Computed values

[PBEsol] Mg4Ag5Zn, (110) film, about 9 Å thick, with In for the outermost Mg (remark: doubtful): mean density of states in a window of roughly ±0.2 eV centred on E_F = 0.353 states/eV per atom
[PBEsol] V2CoPd [#123], (110) slab, film 3.7 angstroms in thickness: mean density of states in a window of roughly ±0.2 eV centred on E_F = 1.578 states/eV per atom